First-principles data

We ran DD-PBE0 on HSE06 geometries on N on O's site in α-Al2O3 (R-3c) (charge 0, spin 1/2, about C2 symmetry, nucleus: Al with 6 O at 1.85 to 2.02 Å, 4.69 Å from the atom with the most spin, mean of 2 alike) and found that its aluminum-27 nuclear quadrupole coupling eQV_zz/h is 2.66 MHz and its N↑ − N↓ in the atom's Voronoi cell is 0.002 electrons.
When C on N's site in wurtzite AlN (P63mc) (charge +1, spin 1, about C1 symmetry, nucleus: Al with 3 N at 1.86 to 1.89 Å and 1 C at 1.97 Å, 1.97 Å from the atom with the most spin) is calculated with DD-PBE0 on HSE06 geometries (remark: the sign means little, as η is near 1), the aluminum-27 nuclear quadrupole coupling eQV_zz/h is -3.19 MHz.